Simulation summary

PET-OMat-S (machine-learned potential) predicts that LiAgAl2Sn2Se8 (Imm2) (+1.5% uniaxial strain along [001], other dimensions held) has an energy relative to the unstrained structure of 1.053 meV per atom and a uniaxial stress σ (positive in tension) of 0.914 GPa.